First-principles data

an O vacancy in the interfacial region between an amorphous Al2O3 film and the SnO(001) substrate (at a depth of 6.1 Å in amorphous Al2O3 from interface 2, 3-fold coordinated by Al) was studied in HISS (remark: one site in one model; one charge is only metastable; not converged with the cell's size; a lower structure may be missing; the same calculation in HSE06 missed its lab check), where its +2/0 CTL relative to the SnO VBM equals 0.80 eV.